Simulation summary

- Rh$_{2}$As (Fm-3m), (001)-oriented single crystal, current in the (001) plane at 90° to [110], completely diffuse boundary scattering at the surfaces: r²SCAN + a Boltzmann size-effect model (remark: not checked against measurements; its bulk resistivity comes from a calculation that missed its lab check) 295 K resistivity of a 5 nm-thick film 15.3 μΩ cm, 295 K resistivity of a 10 nm-thick film 10.1 μΩ cm, 295 K resistivity of a 20 nm-thick film 7.28 μΩ cm
- WC-type MoP, single-crystalline, (0001) top surface, I ∥ [11-20], specularity parameter p = 0 at all surfaces: r²SCAN + a Boltzmann size-effect model (remark: not checked against measurements; its bulk resistivity comes from a calculation that missed its lab check) 295 K resistivity of a 5 nm-thick film 24.1 μΩ cm, 295 K resistivity of a 10 nm-thick film 18.3 μΩ cm, 295 K resistivity of a 20 nm-thick film 15.2 μΩ cm
- Ti2AlN (P63/mmc), (11-20) top surface, current in that plane and perpendicular to [1-100], single crystal with fully diffuse surfaces: r²SCAN + a Boltzmann size-effect model (remark: not checked against measurements; its bulk resistivity comes from a calculation that missed its lab check) 295 K resistivity of a 5 nm-thick film 33.5 μΩ cm, 295 K resistivity of a 10 nm-thick film 29.0 μΩ cm, 295 K resistivity of a 20 nm-thick film 26.5 μΩ cm
- hcp Pb (P63/mmc), averaged over orientations, single crystal with fully diffuse surfaces: PBEsol + a Boltzmann size-effect model (remark: the phonons aren't converged; the lattice has imaginary phonons at 295 K in one or more functionals) 295 K resistivity of a 5 nm-thick film 23.0 μΩ cm, 295 K resistivity of a 10 nm-thick film 18.8 μΩ cm, 295 K resistivity of a 20 nm-thick film 16.6 μΩ cm, 295 K resistivity of a 50 nm-thick film 15.3 μΩ cm
- GaAu$_{2}$Mg (P6$_{3}$/mmc), single-crystalline, (0001) top surface, I ∥ [11-20], specularity parameter p = 0 at all surfaces: r²SCAN + a Boltzmann size-effect model (remark: not checked against measurements; its bulk resistivity comes from a calculation that missed its lab check) 295 K resistivity of a 5 nm-thick film 13.6 μΩ cm, 295 K resistivity of a 10 nm-thick film 10.2 μΩ cm, 295 K resistivity of a 20 nm-thick film 8.30 μΩ cm
- B2 AlRu, (110)-oriented single crystal, current in the (110) plane at 90° to [001], completely diffuse boundary scattering at the surfaces: r²SCAN + a Boltzmann size-effect model (remark: not checked against measurements; its bulk resistivity comes from a calculation that missed its lab check) 295 K resistivity of a 5 nm-thick film 14.2 μΩ cm, 295 K resistivity of a 10 nm-thick film 10.4 μΩ cm, 295 K resistivity of a 20 nm-thick film 8.48 μΩ cm
- tetragonal SnP, single-crystalline, (111) top surface, I ∥ [1-10], specularity parameter p = 0 at all surfaces: r²SCAN + a Boltzmann size-effect model (remark: not checked against measurements; its bulk resistivity comes from a calculation that missed its lab check) 295 K resistivity of a 5 nm-thick film 10.6 μΩ cm, 295 K resistivity of a 10 nm-thick film 8.43 μΩ cm, 295 K resistivity of a 20 nm-thick film 7.22 μΩ cm
- Ti$_{3}$B$_{4}$ (Immm), single-crystalline, (111) top surface, I ∥ [1-10], specularity parameter p = 0 at all surfaces: r²SCAN + a Boltzmann size-effect model (remark: not checked against measurements; its bulk resistivity comes from a calculation that missed its lab check) 295 K resistivity of a 5 nm-thick film 28.2 μΩ cm, 295 K resistivity of a 10 nm-thick film 20.6 μΩ cm, 295 K resistivity of a 20 nm-thick film 16.5 μΩ cm
- alpha′-InAg$_{3}$ (Pm-3m), single-crystalline, (001) top surface, I ∥ [100], specularity parameter p = 0 at all surfaces: r²SCAN + a Boltzmann size-effect model (remark: not checked against measurements; its bulk resistivity comes from a calculation that missed its lab check) 295 K resistivity of a 5 nm-thick film 12.0 μΩ cm, 295 K resistivity of a 10 nm-thick film 9.12 μΩ cm, 295 K resistivity of a 20 nm-thick film 7.46 μΩ cm
- Cu2As (P4/nmm), (100) top surface, current in that plane and perpendicular to [010], single crystal with fully diffuse surfaces: r²SCAN + a Boltzmann size-effect model (remark: not checked against measurements; its bulk resistivity comes from a calculation that missed its lab check) 295 K resistivity of a 5 nm-thick film 32.8 μΩ cm, 295 K resistivity of a 10 nm-thick film 25.1 μΩ cm, 295 K resistivity of a 20 nm-thick film 21.1 μΩ cm
- Mo3B2 (P4/mbm), averaged over orientations, single crystal with fully diffuse surfaces: RPBE + a Boltzmann size-effect model (remark: not checked against measurements; its bulk resistivity comes from a calculation that missed its lab check) 295 K resistivity of a 5 nm-thick film 33.2 μΩ cm, 295 K resistivity of a 10 nm-thick film 28.4 μΩ cm, 295 K resistivity of a 20 nm-thick film 26.1 μΩ cm, 295 K resistivity of a 50 nm-thick film 24.8 μΩ cm
- CrB-type NiB, (011)-oriented single crystal, current in the (011) plane at 90° to [100], completely diffuse boundary scattering at the surfaces: r²SCAN + a Boltzmann size-effect model (remark: not checked against measurements; its bulk resistivity comes from a calculation that missed its lab check) 295 K resistivity of a 5 nm-thick film 20.0 μΩ cm, 295 K resistivity of a 10 nm-thick film 14.9 μΩ cm, 295 K resistivity of a 20 nm-thick film 12.1 μΩ cm
- AlScAg$_{2}$ (Fm-3m), single-crystalline, (110) top surface, I ∥ [1-10], specularity parameter p = 0 at all surfaces: r²SCAN + a Boltzmann size-effect model (remark: not checked against measurements; its bulk resistivity comes from a calculation that missed its lab check) 295 K resistivity of a 5 nm-thick film 34.4 μΩ cm, 295 K resistivity of a 10 nm-thick film 26.2 μΩ cm, 295 K resistivity of a 20 nm-thick film 21.6 μΩ cm
- B2 MgAu (Pm-3m), (001) top surface, current along [100], single crystal with fully diffuse surfaces: r²SCAN + a Boltzmann size-effect model (remark: not checked against measurements; its bulk resistivity comes from a calculation that missed its lab check) 295 K resistivity of a 5 nm-thick film 13.5 μΩ cm, 295 K resistivity of a 10 nm-thick film 9.78 μΩ cm, 295 K resistivity of a 20 nm-thick film 7.76 μΩ cm
- NiAl$_{3}$ (Pnma), single-crystalline, (001) top surface, I ∥ [100], specularity parameter p = 0 at all surfaces: r²SCAN + a Boltzmann size-effect model (remark: not checked against measurements; its bulk resistivity comes from a calculation that missed its lab check) 295 K resistivity of a 5 nm-thick film 29.1 μΩ cm, 295 K resistivity of a 10 nm-thick film 22.1 μΩ cm, 295 K resistivity of a 20 nm-thick film 18.1 μΩ cm
- CrB-type YSi, single-crystalline, (110) top surface, I ∥ [001], specularity parameter p = 0 at all surfaces: r²SCAN + a Boltzmann size-effect model (remark: not checked against measurements; its bulk resistivity comes from a calculation that missed its lab check) 295 K resistivity of a 5 nm-thick film 15.4 μΩ cm, 295 K resistivity of a 10 nm-thick film 13.5 μΩ cm, 295 K resistivity of a 20 nm-thick film 12.5 μΩ cm